DFT results

At the PBEsol on rescaled r²SCAN geometries (VASP) level, Ti_Si at the (4,1) SF on (0001) in hexagonal SiC (P63mc, hexagonal) (4H polytype, Zhdanov numbers counted towards the Si face, charge 0, relative to its cubic site in the bulk) (remark: not checked against measurements) shows a site energy at 0.3 Å from the fault center toward the cation face (cubic stacking) of 0.064 eV, a site energy at 2.2 Å from the fault center toward the anion face (cubic stacking) of 0.074 eV and a site energy at 4.7 Å from the fault center toward the anion face (cubic stacking) of 0.005 eV.
According to HSE06 on r²SCAN geometries (VASP), Be on Ga's site at the intrinsic stacking fault on (111) in GaAs (F-43m) (charge -1, relative to its site in the bulk on the polar fault's lower-energy side) (remark: not checked against measurements; uncertain by about 0.005 eV from the potential step across the fault) has a site energy at 0.4 Å from the fault center toward the cation face (hexagonal stacking) of 0.038 eV, a relative energy of the site in a hexagonally stacked layer 2.9 Å from the fault centre towards the anion-terminated face of 0.025 eV and a site energy at 3.7 Å from the fault center toward the cation face (cubic stacking) of 0.015 eV.